DFT results

When the (112) surface of Y12Ag5In in Immm is calculated with r²SCAN, the surface energy σ is 1.11 J m⁻². We ran the study of adsorption in HSE06+D4 (starting from r2SCAN's structures) on the (001) Nb₅S₂ surface in I4/mmm and found that its E_ads(H) from HSE06+D4 is 0.31 eV. We ran r2SCAN+rVV10 on BiTiO3Br in C2/m and found that its B0 is 60 GPa. We ran HSE06 on K₂ZnTiO₄ in Pca2₁ and found that its magnetization M is 0.00 μB per atom.